Computed values

[PET-OMAD-S (machine-learned potential)] AgCu₂Zn₄ (I4/mmm, #139): formation enthalpy = -0.03 eV/atom